* wurtzite gallium arsenide, (10-10) facet, film 13.9 angstroms in thickness: DFT-PBE conduction band minimum below the vacuum level 4.01 eV; vs lab value: GaAs (F-43m): electron affinity 4 eV (clean surface, approximate value)
* orthorhombic CsKS3 (space group Cmc21): DFT-PBEsol mass per unit volume 3.016 g/cm^3, mean nearest-neighbor separation 2.559 angstrom, lattice parameter a 7.629 angstrom, length of lattice vector b 10.09 angstrom, lattice constant c 7.670 angstrom, mean K–neighbor distance (9 nearest neighbors) 3.412 angstrom